Calculated properties

| crystal | symmetry | theory | formation energy [eV per atom] | experimental value |
|---|---|---|---|---|
| O5SiTe | C2/c | DFT-r2SCAN | -1.80 | - |
| CdS | P4_2/mnm | DFT-r2SCAN | -0.77 | CdS (P63mc): formation enthalpy = -161.9 kJ/mol (single crystal, 298 K) |
| As5CuMgSiSn2 | P1 | DFT-r2SCAN | -0.22 | - |
| AlGdO5Ti | Pbam | r2SCAN+U | -3.57 | - |
| In2O4W | P2_12_12_1 | r2SCAN+rVV10 | -1.69 | - |
| Ga4GeRb | Pmn2_1 | r2SCAN+rVV10 | -0.02 | - |
| BCa8O48Ru8Sr8Y7 | P1 | DFT-HSE06 | -2.49 | - |
| AsOsS | P2_1 | DFT-r2SCAN | -0.29 | - |